Calculated properties

Within r2SCAN, AlI3 (aluminum iodide) (C2/m) is found to have a calculated band gap E_g of 3.54 eV. Within GW (G0W0 from HSE06), ordered Ga0.5Al0.5Sb (P-4m2) is found to have a calculated band gap E_g of 1.33 eV. Within HSE06, V25O32 (C2) is found to have a calculated band gap E_g of 0.90 eV. AlVO4 (aluminum vanadate) (P-1) was studied in HSE06, where its E_form equals -2.72 eV/atom. Within GW (G0W0 from HSE06), Ga2Ba2KF11 (I4/mmm) is found to have a calculated band gap E_g of 11.54 eV. pyrite-type lead dioxide was studied in r²SCAN+rVV10, where its rigidity modulus equals 66 GPa and its modulus of elasticity equals 176 GPa. CdLi2GeS4 (I-4) was studied in r2SCAN, where its compression modulus equals 42 GPa. BaTiOF4 (Pbcm) was studied in G0W0 from HSE06, where its minimum direct energy gap E_g from HSE06-based G₀W₀ equals 6.64 eV and its smallest vertical gap relative to the band gap E_g, both from HSE06-based G₀W₀ equals 0.00 eV.